Relaxed structures from a DFT study of the reaction O-HfCl3* + AcOH → O-HfCl2(OAc)* + HCl (co-reactant's ligand exchange; following O-H* + HfCl4 → O-HfCl3* + HCl; the grafted Hf is bonded to one O and one OH of the surface) on α-cristobalite SiO2(101) with 4.9 single silanols per nm²

They can include metastable forms and reference structures, such as a clean host or a free molecule. Learned potentials proposed many of the starting structures, and made any amorphous part.

A slab (C2Cl3H19HfO66Si32), relaxed in r2SCAN+rVV10 with the first 40 atoms held:
123
Lattice="12.8567 0 0 -2.0524 12.6918 0 0 0 27.5" pbc="T T F"
H 7.08 2.814 6
H 3.353 5.987 6
H -0.375 9.16 6
H 8.755 12.333 6
H 1.73 0.184 6.474
H 10.859 3.357 6.474
H 7.132 6.53 6.474
H 3.405 9.703 6.474
O 5.86 1.102 7.332
O 2.133 4.275 7.332
O 11.262 7.448 7.332
O 7.535 10.621 7.332
Si 6.589 2.542 7.355
Si 2.862 5.715 7.355
Si -0.866 8.888 7.355
Si 8.264 12.061 7.355
Si 2.254 0.295 7.843
O 9.267 0.518 7.773
Si 11.383 3.467 7.843
O 5.539 3.691 7.773
Si 7.656 6.64 7.843
O 1.812 6.864 7.773
Si 3.929 9.813 7.843
O 10.941 10.037 7.773
O 0 2.816 7.898
O 9.129 5.989 7.898
O 5.402 9.162 7.898
O 1.675 12.335 7.898
Si 5.232 0.017 8.345
O 2.383 1.84 8.29
Si 1.505 3.19 8.345
O 11.512 5.013 8.29
Si 10.634 6.363 8.345
O 7.785 8.186 8.29
Si 6.907 9.536 8.345
O 4.058 11.358 8.29
O 7.806 2.577 8.414
O 4.078 5.75 8.414
O 0.351 8.923 8.414
O 9.481 12.096 8.414
Si 5.376 4.889 8.85
Si 1.652 8.063 8.848
Si 9.106 1.721 8.854
O 10.407 2.676 8.864
O 6.678 5.848 8.863
O 2.951 9.024 8.862
Si 10.784 11.238 8.859
O -0.776 12.199 8.861
O 5.206 0.67 9.823
O 1.51 3.866 9.803
O 10.647 7.009 9.823
O 6.918 10.181 9.823
O 5.186 4.284 10.335
O 1.485 7.448 10.331
O 8.927 1.163 10.365
O 10.636 10.672 10.368
O 0.049 2.23 11.237
Si 0.818 3.656 11.236
Si 4.527 0.497 11.276
O 9.141 5.407 11.252
Si 9.955 6.808 11.262
O 5.404 8.606 11.284
Si 6.233 9.993 11.266
O 1.655 11.797 11.306
O -0.211 4.864 11.546
O 3.561 1.742 11.623
O 8.962 8.045 11.57
O 5.241 11.237 11.556
Si 9.396 1.411 11.898
Si 5.648 4.56 11.863
Si 1.923 7.731 11.863
Si 11.075 10.917 11.916
O 5.785 6.144 12.123
O 2.035 9.31 12.132
O 10.862 0.815 12.183
O 7.108 3.943 12.154
O 3.386 7.125 12.201
O -1.683 12.495 12.245
O 9.494 2.981 12.253
O 1.982 3.733 12.35
O -0.324 10.32 12.257
O 5.723 0.496 12.372
Si 12.418 1.189 12.389
Si 8.648 4.35 12.386
O 11.103 6.82 12.405
Si 4.947 7.496 12.377
O 7.393 10.015 12.393
Si 1.243 10.687 12.423
Si -0.416 5.963 12.721
Si 8.721 9.15 12.733
Si 5 12.356 12.692
Si 3.291 2.874 12.76
O 4.575 3.858 12.849
O 0.844 6.976 12.809
O 9.985 10.151 12.839
O 8.334 0.627 12.851
O -0.178 1.883 13.838
O 8.869 5.028 13.85
O 5.227 8.039 13.882
O 1.696 11.239 13.867
O -0.7 5.217 14.141
O 8.354 8.406 14.135
O 4.674 11.573 14.122
H 0.735 1.851 14.166
O 2.847 2.235 14.176
H -0.368 4.318 14.249
H 9.758 4.956 14.22
H 6.154 8.112 14.151
H 8.763 7.554 14.318
H 2.856 6.498 14.543
H 3.501 1.769 14.731
H 5.402 11.411 14.744
O 2.888 9.105 15.293
Hf 2.771 11.249 15.502
C 2.632 6.752 15.58
H 1.547 6.836 15.654
Cl 5.036 0.933 15.845
C 3.239 8.066 15.893
H 3.008 5.981 16.245
O 4.124 8.065 16.838
H 4.463 8.997 16.977
Cl 4.807 10.933 16.969
Cl 1.125 10.927 17.127

A slab (C2Cl3H19HfO66Si32), relaxed in r2SCAN+rVV10 with the first 40 atoms held:
123
Lattice="12.8567 0 0 -2.0524 12.6918 0 0 0 27.5" pbc="T T F"
H 7.08 2.814 6
H 3.353 5.987 6
H -0.375 9.16 6
H 8.755 12.333 6
H 1.73 0.184 6.474
H 10.859 3.357 6.474
H 7.132 6.53 6.474
H 3.405 9.703 6.474
O 5.86 1.102 7.332
O 2.133 4.275 7.332
O 11.262 7.448 7.332
O 7.535 10.621 7.332
Si 6.589 2.542 7.355
Si 2.862 5.715 7.355
Si -0.866 8.888 7.355
Si 8.264 12.061 7.355
Si 2.254 0.295 7.843
O 9.267 0.518 7.773
Si 11.383 3.467 7.843
O 5.539 3.691 7.773
Si 7.656 6.64 7.843
O 1.812 6.864 7.773
Si 3.929 9.813 7.843
O 10.941 10.037 7.773
O 0 2.816 7.898
O 9.129 5.989 7.898
O 5.402 9.162 7.898
O 1.675 12.335 7.898
Si 5.232 0.017 8.345
O 2.383 1.84 8.29
Si 1.505 3.19 8.345
O 11.512 5.013 8.29
Si 10.634 6.363 8.345
O 7.785 8.186 8.29
Si 6.907 9.536 8.345
O 4.058 11.358 8.29
O 7.806 2.577 8.414
O 4.078 5.75 8.414
O 0.351 8.923 8.414
O 9.481 12.096 8.414
Si 1.65 8.063 8.838
Si 9.106 1.721 8.856
O 10.408 2.675 8.865
Si 5.375 4.892 8.85
O 6.68 5.846 8.864
O 2.951 9.022 8.864
Si 10.784 11.236 8.859
O -0.776 12.198 8.86
O 5.231 0.672 9.822
O 1.495 3.851 9.814
O 10.662 6.994 9.828
O 6.941 10.179 9.823
O 5.162 4.323 10.346
O 1.457 7.43 10.308
O 8.919 1.165 10.366
O 10.647 10.651 10.361
Si 4.56 0.483 11.274
O 0.083 2.227 11.303
Si 0.852 3.652 11.278
O 9.184 5.394 11.297
Si 10.004 6.792 11.283
O 5.486 8.544 11.266
Si 6.283 9.95 11.271
O 1.684 11.785 11.283
O 3.602 1.722 11.639
O -0.159 4.866 11.621
O 9.009 8.029 11.586
O 5.258 11.167 11.574
Si 1.963 7.713 11.812
Si 9.416 1.381 11.897
Si 5.681 4.544 11.864
Si -1.743 10.89 11.901
O 10.881 0.766 12.131
O 7.138 3.89 12.052
O 3.423 7.07 12.079
O 2.116 9.295 12.064
O 5.836 6.116 12.215
O -0.277 10.283 12.215
O -1.645 12.466 12.222
O 9.505 2.94 12.295
O 5.753 0.451 12.375
Si 12.429 1.144 12.404
O 2.047 3.719 12.357
Si 8.662 4.313 12.392
O 11.157 6.805 12.416
Si 4.965 7.465 12.358
O 7.439 9.984 12.4
Si 1.289 10.649 12.372
Si 5.029 12.309 12.686
O 8.366 0.569 12.847
Si 3.342 2.854 12.778
Si -0.344 5.994 12.778
O 0.909 7.024 12.823
Si 8.776 9.13 12.756
O 10.045 10.124 12.847
O 4.636 3.826 12.868
O 5.22 8.063 13.848
O 1.753 11.16 13.832
O -0.256 1.751 13.894
O 8.884 4.892 13.889
H 8.748 5.83 14.066
O 4.69 11.528 14.124
H 0.644 1.872 14.226
O 2.922 2.214 14.2
O 8.534 8.357 14.166
O -0.406 5.359 14.263
H 4.465 8.394 14.357
H 11.76 4.719 14.459
H 3.145 6.383 14.451
H 7.628 8.375 14.495
H 3.57 1.732 14.74
H 5.428 11.276 14.702
O 2.72 8.868 15.138
H 1.788 5.787 15.449
C 2.628 6.476 15.4
Hf 2.822 11.125 15.464
C 2.157 7.863 15.631
Cl 5.064 0.76 15.956
H 3.328 6.232 16.206
O 1.137 7.957 16.427
H 0.945 8.911 16.63
Cl 4.709 10.343 16.785
Cl 1.047 10.882 17.05

A slab (C2Cl3H19HfO66Si32), relaxed in r2SCAN+rVV10 with the first 40 atoms held:
123
Lattice="12.8567 0 0 -2.0524 12.6918 0 0 0 27.5" pbc="T T F"
H 7.08 2.814 6
H 3.353 5.987 6
H -0.375 9.16 6
H 8.755 12.333 6
H 1.73 0.184 6.474
H 10.859 3.357 6.474
H 7.132 6.53 6.474
H 3.405 9.703 6.474
O 5.86 1.102 7.332
O 2.133 4.275 7.332
O 11.262 7.448 7.332
O 7.535 10.621 7.332
Si 6.589 2.542 7.355
Si 2.862 5.715 7.355
Si -0.866 8.888 7.355
Si 8.264 12.061 7.355
Si 2.254 0.295 7.843
O 9.267 0.518 7.773
Si 11.383 3.467 7.843
O 5.539 3.691 7.773
Si 7.656 6.64 7.843
O 1.812 6.864 7.773
Si 3.929 9.813 7.843
O 10.941 10.037 7.773
O 0 2.816 7.898
O 9.129 5.989 7.898
O 5.402 9.162 7.898
O 1.675 12.335 7.898
Si 5.232 0.017 8.345
O 2.383 1.84 8.29
Si 1.505 3.19 8.345
O 11.512 5.013 8.29
Si 10.634 6.363 8.345
O 7.785 8.186 8.29
Si 6.907 9.536 8.345
O 4.058 11.358 8.29
O 7.806 2.577 8.414
O 4.078 5.75 8.414
O 0.351 8.923 8.414
O 9.481 12.096 8.414
Si 1.65 8.064 8.843
Si 9.106 1.72 8.854
O 10.407 2.675 8.864
Si 5.374 4.89 8.85
O 6.678 5.846 8.865
O 2.951 9.022 8.864
Si 10.786 11.238 8.858
O -0.775 12.201 8.859
O 5.224 0.667 9.826
O 1.521 3.87 9.799
O 10.629 6.994 9.833
O 6.929 10.171 9.827
O 5.16 4.295 10.336
O 1.454 7.454 10.323
O 8.929 1.147 10.36
O 10.662 10.668 10.365
O 0.08 2.207 11.213
Si 0.844 3.635 11.235
Si 4.567 0.459 11.283
O 9.18 5.383 11.315
Si 9.978 6.793 11.298
O 5.449 8.545 11.269
Si 6.275 9.937 11.277
O 1.727 11.74 11.297
O -0.188 4.83 11.567
O 8.989 8.025 11.635
O 5.251 11.155 11.595
O 3.58 1.677 11.654
Si 1.946 7.688 11.843
Si 9.427 1.38 11.887
Si 5.666 4.511 11.859
Si -1.734 10.912 11.905
O 10.898 0.778 12.139
O 7.123 3.86 12.065
O 3.411 7.048 12.09
O 5.821 6.085 12.187
O 2.092 9.26 12.164
O -0.274 10.302 12.237
O -1.622 12.49 12.235
O 9.517 2.943 12.258
O 2.017 3.696 12.338
Si 4.961 7.432 12.343
O 5.768 0.455 12.375
Si 12.448 1.167 12.365
Si 8.641 4.297 12.396
O 11.155 6.8 12.409
O 7.425 9.966 12.406
Si 1.296 10.644 12.416
Si -0.379 5.935 12.74
Si 5.043 12.311 12.695
O 8.384 0.569 12.844
Si 3.312 2.831 12.768
O 0.891 6.943 12.814
Si 8.784 9.154 12.791
O 10.036 10.17 12.836
O 4.609 3.796 12.854
O -0.177 1.873 13.814
O 8.703 4.903 13.894
O 5.261 7.962 13.853
O 1.751 11.208 13.862
H 0.73 1.846 14.158
O 2.853 2.216 14.191
H -0.428 4.264 14.233
O -0.61 5.209 14.174
H 9.55 5.19 14.249
H 4.735 8.707 14.162
O 4.728 11.549 14.153
O 8.64 8.512 14.264
H 7.825 8.039 14.458
H 2.876 6.47 14.692
H 3.502 1.758 14.754
H 5.457 11.479 14.79
O 3.019 9.079 15.243
H 1.406 6.927 15.518
Hf 2.809 11.259 15.501
C 2.481 6.79 15.657
Cl 5.046 0.92 15.884
C 3.083 8.091 16.017
H 2.676 6.043 16.419
Cl 4.799 10.887 17.012
Cl 1.165 10.812 17.097
O 3.672 8.149 17.167
H 4.078 9.057 17.292

A slab (C2Cl3H19HfO66Si32), relaxed in r2SCAN+rVV10 with the first 40 atoms held:
123
Lattice="12.8567 0 0 -2.0524 12.6918 0 0 0 27.5" pbc="T T F"
H 7.08 2.814 6
H 3.353 5.987 6
H -0.375 9.16 6
H 8.755 12.333 6
H 1.73 0.184 6.474
H 10.859 3.357 6.474
H 7.132 6.53 6.474
H 3.405 9.703 6.474
O 5.86 1.102 7.332
O 2.133 4.275 7.332
O 11.262 7.448 7.332
O 7.535 10.621 7.332
Si 6.589 2.542 7.355
Si 2.862 5.715 7.355
Si -0.866 8.888 7.355
Si 8.264 12.061 7.355
Si 2.254 0.294 7.843
O 9.266 0.518 7.774
Si 11.383 3.467 7.843
O 5.539 3.691 7.774
Si 7.656 6.64 7.843
O 1.812 6.864 7.774
Si 3.929 9.813 7.843
O 10.942 10.037 7.774
O 0 2.816 7.898
O 9.129 5.989 7.898
O 5.402 9.162 7.898
O 1.675 12.335 7.898
Si 5.232 0.017 8.345
O 2.383 1.84 8.29
Si 1.505 3.19 8.345
O 11.512 5.013 8.29
Si 10.634 6.363 8.345
O 7.785 8.186 8.29
Si 6.907 9.536 8.345
O 4.058 11.358 8.29
O 7.806 2.577 8.414
O 4.078 5.75 8.414
O 0.351 8.923 8.414
O 9.48 12.096 8.414
Si 1.653 8.063 8.848
Si 9.107 1.72 8.854
O 10.407 2.676 8.864
Si 5.377 4.889 8.851
O 6.677 5.848 8.863
O 2.951 9.024 8.863
Si 10.784 11.238 8.859
O -0.776 12.199 8.861
O 5.208 0.673 9.822
O 1.51 3.868 9.802
O 10.641 7.009 9.825
O 6.917 10.184 9.822
O 5.189 4.282 10.336
O 1.488 7.45 10.333
O 8.928 1.153 10.361
O 10.637 10.671 10.367
O 0.038 2.242 11.236
Si 0.816 3.663 11.235
Si 4.526 0.503 11.274
O 9.131 5.419 11.266
Si 9.95 6.817 11.266
O 5.402 8.61 11.283
Si 6.229 9.999 11.263
O 1.652 11.804 11.304
O -0.208 4.876 11.542
O 3.561 1.749 11.618
O 8.964 8.059 11.576
O 5.235 11.241 11.553
Si 9.397 1.409 11.893
Si 5.648 4.562 11.865
Si 1.926 7.736 11.866
Si 11.077 10.927 11.912
O 5.783 6.147 12.12
O 2.036 9.317 12.13
O 10.862 0.813 12.184
O 9.494 2.982 12.23
O 7.105 3.945 12.166
O 3.386 7.132 12.209
O -1.677 12.505 12.232
O -0.324 10.326 12.258
O 5.72 0.502 12.372
Si 12.416 1.194 12.386
O 1.977 3.735 12.351
Si 8.648 4.348 12.391
O 11.101 6.827 12.407
Si 4.949 7.501 12.378
O 7.388 10.025 12.391
Si 1.244 10.693 12.421
Si -0.417 5.972 12.719
Si 8.72 9.17 12.734
Si 4.998 12.361 12.69
O 8.333 0.63 12.848
Si 3.288 2.878 12.758
O 4.57 3.865 12.849
O 0.842 6.988 12.81
O 9.984 10.17 12.84
O -0.176 1.883 13.837
O 8.882 4.996 13.865
O 5.237 8.043 13.881
O 1.695 11.248 13.864
O -0.7 5.226 14.139
H 6.165 8.109 14.148
O 8.346 8.443 14.143
O 4.673 11.579 14.121
H 0.737 1.851 14.163
O 2.847 2.235 14.173
H 9.78 4.945 14.214
H -0.353 4.334 14.255
H 8.826 7.65 14.398
H 3.013 6.401 14.641
H 3.502 1.772 14.729
H 5.404 11.404 14.734
O 2.885 9.111 15.28
H 1.526 6.892 15.432
Hf 2.771 11.255 15.498
C 2.596 6.763 15.584
Cl 5.033 0.937 15.851
C 3.216 8.073 15.891
H 2.805 6.043 16.369
O 4.103 8.066 16.834
H 4.457 8.995 16.965
Cl 4.803 10.926 16.968
Cl 1.125 10.922 17.122

A slab (C2Cl2H18HfO66Si32), relaxed in r2SCAN+rVV10 with the first 40 atoms held:
121
Lattice="12.8567 0 0 -2.0524 12.6918 0 0 0 27.5" pbc="T T F"
H 7.08 2.814 6
H 3.353 5.987 6
H -0.375 9.16 6
H 8.755 12.333 6
H 1.73 0.184 6.474
H 10.859 3.357 6.474
H 7.132 6.53 6.474
H 3.405 9.703 6.474
O 5.86 1.102 7.332
O 2.133 4.275 7.332
O 11.262 7.448 7.332
O 7.535 10.621 7.332
Si 6.589 2.542 7.355
Si 2.862 5.715 7.355
Si -0.866 8.888 7.355
Si 8.264 12.061 7.355
Si 2.254 0.295 7.843
O 9.267 0.518 7.773
Si 11.383 3.467 7.843
O 5.539 3.691 7.773
Si 7.656 6.64 7.843
O 1.812 6.864 7.773
Si 3.929 9.813 7.843
O 10.941 10.037 7.773
O 0 2.816 7.898
O 9.129 5.989 7.898
O 5.402 9.162 7.898
O 1.675 12.335 7.898
Si 5.232 0.017 8.345
O 2.383 1.84 8.29
Si 1.505 3.19 8.345
O 11.512 5.013 8.29
Si 10.634 6.363 8.345
O 7.785 8.186 8.29
Si 6.907 9.536 8.345
O 4.058 11.358 8.29
O 7.806 2.577 8.414
O 4.078 5.75 8.414
O 0.351 8.923 8.414
O 9.481 12.096 8.414
Si 1.647 8.063 8.847
Si 9.106 1.718 8.854
O 10.406 2.674 8.865
Si 5.378 4.894 8.853
O 6.681 5.847 8.864
O 2.952 9.018 8.865
Si 10.784 11.238 8.853
O -0.775 12.199 8.861
O 5.221 0.664 9.825
O 1.526 3.845 9.814
O 10.628 6.993 9.831
O 6.957 10.179 9.823
O 1.426 7.461 10.327
O 8.919 1.135 10.355
O 5.185 4.336 10.357
O 10.636 10.661 10.353
O 0.061 2.189 11.224
Si 0.845 3.606 11.25
O 5.521 8.484 11.201
Si 4.572 0.436 11.283
O 9.222 5.355 11.327
Si 9.996 6.78 11.299
Si 6.306 9.898 11.264
O 1.745 11.709 11.289
O -0.174 4.81 11.581
O 8.986 7.991 11.643
O 5.262 11.094 11.597
O 3.585 1.646 11.67
Si 1.936 7.664 11.847
Si 9.413 1.341 11.886
Si 5.67 4.543 11.889
Si -1.742 10.894 11.887
O 3.412 7.032 12.028
O 10.887 0.74 12.128
O 7.131 3.903 12.117
O 2.082 9.231 12.199
O -0.283 10.268 12.176
O -1.619 12.468 12.227
O 9.497 2.901 12.275
O 5.798 6.105 12.29
Si 4.937 7.469 12.322
O 5.785 0.428 12.362
Si 12.434 1.136 12.364
O 2.006 3.633 12.37
Si 8.67 4.283 12.414
O 11.185 6.816 12.391
O 7.436 9.929 12.413
Si 1.277 10.617 12.398
Si -0.378 5.92 12.749
Si 5.037 12.252 12.688
O 8.371 0.524 12.84
Si 3.328 2.806 12.784
O 4.614 3.786 12.848
O 0.917 6.891 12.834
Si 8.799 9.125 12.797
O 10.038 10.156 12.83
O 5.142 8.267 13.725
O -0.204 1.816 13.827
O 8.797 4.879 13.918
O 1.663 11.193 13.858
O 4.672 11.481 14.13
H 0.68 1.735 14.211
O 2.962 2.197 14.236
H 9.685 5.08 14.241
O -0.722 5.19 14.158
H -0.377 4.302 14.302
O 8.698 8.489 14.275
H 5.144 10.644 14.268
H 8.01 7.84 14.441
H 4.53 8.164 14.464
H 3.701 1.801 14.73
O 5.155 0.9 15.185
H 7.397 2.442 15.521
Hf 2.71 11.487 15.463
C 6.056 0.938 16.118
Cl 3.471 9.33 16.139
C 6.774 2.207 16.389
H 6.057 3.022 16.49
O 4.238 12.554 16.721
Cl 0.985 11.85 16.985
H 7.394 2.119 17.275

A slab (C2Cl2H18HfO66Si32), relaxed in r2SCAN+rVV10 with the first 40 atoms held:
121
Lattice="12.8567 0 0 -2.0524 12.6918 0 0 0 27.5" pbc="T T F"
H 7.08 2.814 6
H 3.353 5.987 6
H -0.375 9.16 6
H 8.755 12.333 6
H 1.73 0.184 6.474
H 10.859 3.357 6.474
H 7.132 6.53 6.474
H 3.405 9.703 6.474
O 5.86 1.102 7.332
O 2.133 4.275 7.332
O 11.262 7.448 7.332
O 7.535 10.621 7.332
Si 6.589 2.542 7.355
Si 2.862 5.715 7.355
Si -0.866 8.888 7.355
Si 8.264 12.061 7.355
Si 2.254 0.295 7.843
O 9.267 0.518 7.773
Si 11.383 3.467 7.843
O 5.539 3.691 7.773
Si 7.656 6.64 7.843
O 1.812 6.864 7.773
Si 3.929 9.813 7.843
O 10.941 10.037 7.773
O 0 2.816 7.898
O 9.129 5.989 7.898
O 5.402 9.162 7.898
O 1.675 12.335 7.898
Si 5.232 0.017 8.345
O 2.383 1.84 8.29
Si 1.505 3.19 8.345
O 11.512 5.013 8.29
Si 10.634 6.363 8.345
O 7.785 8.186 8.29
Si 6.907 9.536 8.345
O 4.058 11.358 8.29
O 7.806 2.577 8.414
O 4.078 5.75 8.414
O 0.351 8.923 8.414
O 9.481 12.096 8.414
Si 1.648 8.063 8.847
Si 9.106 1.718 8.853
O 10.406 2.675 8.865
Si 5.377 4.893 8.852
O 6.681 5.847 8.864
O 2.952 9.019 8.865
Si 10.784 11.238 8.854
O -0.775 12.199 8.861
O 5.223 0.667 9.825
O 1.525 3.847 9.813
O 10.627 6.994 9.831
O 6.952 10.182 9.822
O 1.435 7.46 10.328
O 8.92 1.134 10.353
O 5.184 4.327 10.352
O 10.636 10.661 10.354
O 0.061 2.196 11.229
O 5.521 8.491 11.21
Si 4.572 0.441 11.281
Si 0.846 3.612 11.251
O 9.219 5.363 11.334
Si 9.996 6.786 11.301
Si 6.303 9.905 11.266
O 1.743 11.715 11.284
O -0.171 4.819 11.58
O 8.989 8.001 11.643
O 5.26 11.102 11.601
O 3.584 1.652 11.668
Si 1.943 7.668 11.849
Si 9.418 1.345 11.882
Si 5.674 4.538 11.882
Si -1.74 10.896 11.887
O 3.418 7.039 12.044
O 10.889 0.74 12.127
O 7.134 3.894 12.108
O 2.087 9.237 12.193
O -0.28 10.27 12.174
O -1.616 12.471 12.223
O 9.507 2.906 12.264
O 5.807 6.101 12.269
Si 4.948 7.464 12.327
O 5.782 0.433 12.363
Si 12.436 1.137 12.365
O 2.008 3.641 12.369
Si 8.67 4.282 12.413
O 11.186 6.823 12.393
O 7.438 9.944 12.41
Si 1.279 10.621 12.394
Si -0.375 5.928 12.749
Si 5.038 12.263 12.689
O 8.372 0.534 12.838
Si 3.329 2.811 12.783
O 4.618 3.789 12.848
O 0.919 6.901 12.835
Si 8.798 9.135 12.796
O 10.043 10.158 12.834
O 5.18 8.234 13.741
O -0.204 1.812 13.831
O 8.787 4.865 13.922
O 1.668 11.199 13.852
O 4.676 11.506 14.139
H 0.68 1.731 14.215
O 2.96 2.202 14.234
H 9.668 5.092 14.244
O -0.717 5.2 14.16
H -0.362 4.318 14.311
O 8.677 8.5 14.275
H 5.189 10.703 14.318
H 7.924 7.932 14.455
H 4.543 8.173 14.465
H 3.697 1.807 14.73
O 5.143 0.907 15.197
Hf 2.708 11.491 15.461
H 7.469 2.386 15.624
C 6.034 0.947 16.139
Cl 3.485 9.335 16.125
C 6.743 2.216 16.425
H 6.044 3.051 16.401
O 4.222 12.559 16.734
Cl 0.976 11.835 16.979
H 7.264 2.161 17.376

A slab (C2Cl2H18HfO66Si32), relaxed in r2SCAN+rVV10 with the first 40 atoms held:
121
Lattice="12.8567 0 0 -2.0524 12.6918 0 0 0 27.5" pbc="T T F"
H 7.08 2.814 6
H 3.353 5.987 6
H -0.375 9.16 6
H 8.755 12.333 6
H 1.73 0.184 6.474
H 10.859 3.357 6.474
H 7.132 6.53 6.474
H 3.405 9.703 6.474
O 5.86 1.102 7.332
O 2.133 4.275 7.332
O 11.262 7.448 7.332
O 7.535 10.621 7.332
Si 6.589 2.542 7.355
Si 2.862 5.715 7.355
Si -0.866 8.888 7.355
Si 8.264 12.061 7.355
Si 2.254 0.295 7.843
O 9.267 0.518 7.773
Si 11.383 3.467 7.843
O 5.539 3.691 7.773
Si 7.656 6.64 7.843
O 1.812 6.864 7.773
Si 3.929 9.813 7.843
O 10.941 10.037 7.773
O 0 2.816 7.898
O 9.129 5.989 7.898
O 5.402 9.162 7.898
O 1.675 12.335 7.898
Si 5.232 0.017 8.345
O 2.383 1.84 8.29
Si 1.505 3.19 8.345
O 11.512 5.013 8.29
Si 10.634 6.363 8.345
O 7.785 8.186 8.29
Si 6.907 9.536 8.345
O 4.058 11.358 8.29
O 7.806 2.577 8.414
O 4.078 5.75 8.414
O 0.351 8.923 8.414
O 9.481 12.096 8.414
Si 1.648 8.064 8.842
Si 9.104 1.719 8.859
O 10.407 2.672 8.866
Si 5.375 4.895 8.853
O 6.683 5.843 8.864
O 2.953 9.018 8.865
Si 10.784 11.238 8.853
O -0.775 12.197 8.862
O 5.232 0.667 9.823
O 1.504 3.838 9.819
O 10.663 6.976 9.836
O 6.98 10.172 9.826
O 1.423 7.456 10.316
O 8.904 1.159 10.368
O 5.153 4.356 10.359
O 10.635 10.65 10.351
O 5.578 8.439 11.189
Si 4.59 0.424 11.281
O 0.087 2.177 11.272
Si 0.861 3.6 11.277
O 9.254 5.312 11.314
Si 10.042 6.728 11.3
Si 6.343 9.86 11.268
O 1.751 11.704 11.269
O -0.157 4.8 11.637
O 9.01 7.932 11.628
O 5.289 11.041 11.612
O 3.61 1.631 11.684
Si 1.968 7.668 11.821
Si 9.406 1.322 11.903
Si 5.674 4.529 11.882
Si -1.724 10.875 11.879
O 7.141 3.878 12.021
O 3.438 7.015 11.97
O 10.884 0.717 12.096
O 2.128 9.237 12.159
O -0.262 10.248 12.153
O -1.623 12.443 12.234
O 5.811 6.08 12.335
Si 4.953 7.45 12.311
O 5.807 0.387 12.352
Si 12.426 1.111 12.383
O 9.475 2.867 12.363
O 2.05 3.631 12.363
Si 8.663 4.262 12.402
O 11.203 6.767 12.419
O 7.479 9.877 12.418
Si 1.298 10.605 12.375
Si 5.048 12.202 12.695
Si 3.354 2.792 12.798
Si -0.315 5.929 12.798
O 0.951 6.933 12.828
Si 8.841 9.066 12.768
O 10.073 10.107 12.831
O 8.382 0.473 12.85
O 4.653 3.756 12.862
O 5.085 8.309 13.687
O 1.672 11.171 13.842
O 12.56 1.738 13.87
O 8.832 4.851 13.905
H 8.666 5.787 14.066
O 4.671 11.41 14.124
H 0.59 1.847 14.239
O 2.981 2.184 14.246
O 8.703 8.281 14.186
H 5.05 10.514 14.179
O -0.412 5.29 14.275
H 11.794 4.6 14.432
H 4.533 8.121 14.457
H 3.713 1.779 14.74
H 9.11 8.672 14.962
O 5.194 0.861 15.172
Hf 2.715 11.455 15.452
H 7.45 2.386 15.588
C 6.072 0.893 16.126
Cl 3.433 9.292 16.148
C 6.782 2.159 16.424
H 6.065 2.978 16.486
O 4.241 12.504 16.728
Cl 0.979 11.852 16.958
H 7.359 2.073 17.34

A slab (C2Cl2H18HfO66Si32), relaxed in r2SCAN+rVV10 with the first 40 atoms held:
121
Lattice="12.8567 0 0 -2.0524 12.6918 0 0 0 27.5" pbc="T T F"
H 7.08 2.814 6
H 3.353 5.987 6
H -0.375 9.16 6
H 8.755 12.333 6
H 1.73 0.184 6.474
H 10.859 3.357 6.474
H 7.132 6.53 6.474
H 3.405 9.703 6.474
O 5.86 1.102 7.332
O 2.133 4.275 7.332
O 11.262 7.448 7.332
O 7.535 10.621 7.332
Si 6.589 2.542 7.355
Si 2.862 5.715 7.355
Si -0.866 8.888 7.355
Si 8.264 12.061 7.355
Si 2.254 0.294 7.843
O 9.266 0.518 7.774
Si 11.383 3.467 7.843
O 5.539 3.691 7.774
Si 7.656 6.64 7.843
O 1.812 6.864 7.774
Si 3.929 9.813 7.843
O 10.942 10.037 7.774
O 0 2.816 7.898
O 9.129 5.989 7.898
O 5.402 9.162 7.898
O 1.675 12.335 7.898
Si 5.232 0.017 8.345
O 2.383 1.84 8.29
Si 1.505 3.19 8.345
O 11.512 5.013 8.29
Si 10.634 6.363 8.345
O 7.785 8.186 8.29
Si 6.907 9.536 8.345
O 4.058 11.358 8.29
O 7.806 2.577 8.414
O 4.078 5.75 8.414
O 0.351 8.923 8.414
O 9.48 12.096 8.414
Si 1.649 8.063 8.848
Si 9.106 1.718 8.854
O 10.406 2.675 8.865
Si 5.377 4.893 8.852
O 6.68 5.847 8.864
O 2.952 9.02 8.865
Si 10.784 11.238 8.854
O -0.775 12.199 8.861
O 5.224 0.667 9.825
O 1.524 3.85 9.812
O 10.625 6.994 9.831
O 6.948 10.185 9.821
O 1.442 7.461 10.33
O 8.923 1.132 10.353
O 5.183 4.322 10.35
O 10.636 10.661 10.355
O 0.06 2.201 11.23
Si 0.844 3.618 11.25
O 5.517 8.498 11.214
Si 4.571 0.446 11.281
O 9.212 5.373 11.339
Si 9.993 6.793 11.301
Si 6.299 9.913 11.266
O 1.742 11.72 11.288
O -0.172 4.825 11.58
O 8.99 8.012 11.641
O 5.257 11.111 11.601
O 3.583 1.658 11.664
Si 9.421 1.35 11.881
Si 5.675 4.536 11.879
Si 1.945 7.672 11.852
Si -1.74 10.898 11.887
O 10.891 0.745 12.133
O 7.133 3.89 12.107
O 3.421 7.046 12.057
O 2.088 9.242 12.193
O -0.28 10.273 12.176
O -1.616 12.474 12.22
O 9.511 2.913 12.253
O 5.812 6.101 12.255
Si 4.954 7.464 12.33
O 5.778 0.441 12.367
Si 12.439 1.141 12.367
O 2.008 3.65 12.366
Si 8.668 4.284 12.413
O 11.184 6.829 12.392
O 7.437 9.956 12.407
Si 1.278 10.625 12.396
Si -0.376 5.935 12.749
Si 5.038 12.274 12.689
O 8.372 0.544 12.837
Si 3.327 2.817 12.78
O 4.618 3.792 12.847
O 0.917 6.907 12.835
Si 8.794 9.144 12.795
O 10.044 10.161 12.837
O -0.195 1.814 13.832
O 5.207 8.214 13.751
O 8.78 4.856 13.925
O 1.668 11.199 13.856
O 4.678 11.523 14.142
H 0.695 1.746 14.205
O 2.954 2.204 14.229
H 9.657 5.094 14.249
O -0.719 5.209 14.16
H -0.358 4.331 14.319
O 8.659 8.507 14.272
H 5.216 10.742 14.344
H 7.866 7.998 14.459
H 4.558 8.187 14.466
H 3.689 1.808 14.727
O 5.116 0.907 15.219
Hf 2.709 11.485 15.464
H 7.162 2.623 15.593
Cl 3.514 9.335 16.118
C 6.006 0.953 16.162
C 6.661 2.242 16.487
O 4.22 12.561 16.737
H 5.899 2.975 16.756
Cl 0.985 11.791 16.999
H 7.374 2.12 17.296
